With rev-vdW-DF2, we obtain for TaTlSe4 (P-6m2) a formation enthalpy of -0.21 eV per atom. With r2SCAN+rVV10, we obtain for Pd3TeSe5 (P3m1) (remark: doubtful: it includes the strain energy of another functional's geometry) a formation enthalpy of -0.32 eV per atom. Calculations on Sn4Ga (Ccce) with PET-MAD-S 1.6 (machine-learned potential) (remark: doubtful: it relaxed to a cell whose proportions differ from the given one's by over 8%) yield a formation enthalpy of 0.20 eV per atom. With optB88-vdW, we obtain for ZnCdSn2O4 (P4/mmm) a formation enthalpy of -1.12 eV per atom. With SevenNet-0 (machine-learned potential), we obtain for SnCu2F6 (P-31m) a formation enthalpy of -1.77 eV per atom. Calculations on Hf3Sr2BaO9 (Cmmm) with DFT (PBE) yield a formation enthalpy of -3.38 eV per atom. With DFT (PBE), we obtain for SnSc3Ge (Pm-3m) a formation enthalpy of -0.42 eV per atom. Calculations on MgCu4Sn (F-43m) with optB88-vdW (remark: doubtful: it includes the strain energy of another functional's geometry) yield a formation enthalpy of -0.12 eV per atom. With PET-MAD-S 1.6 (machine-learned potential), we obtain for NbV2CN2 (Immm) a formation enthalpy of -0.98 eV per atom. With rVV10, we obtain for GeBi3InSe7 (P3m1) a formation enthalpy of -0.38 eV per atom. With DFT (PBE), we obtain for WSeTe (P-3m1) (remark: doubtful: it includes the strain energy of another functional's geometry) a formation enthalpy of -0.27 eV per atom. Calculations on Al5NiCo (Cm) with DFT (PBE) (remark: doubtful: it includes the strain energy of another functional's geometry) yield a formation enthalpy of -0.21 eV per atom. With DFT (PBEsol), we obtain for GaAg2Tb (Fm-3m) a formation enthalpy of -0.31 eV per atom. With PBE+D3(BJ), we obtain for Mo2Nb2Se5Te3 (P3m1) a formation enthalpy of -0.57 eV per atom. Calculations on Nb2TaC3 (P-6m2) with DFT (LDA) yield a formation enthalpy of -0.24 eV per atom. Calculations on BaHgS2 (R-3m) with DFT (PBEsol) yield a formation enthalpy of -1.15 eV per atom.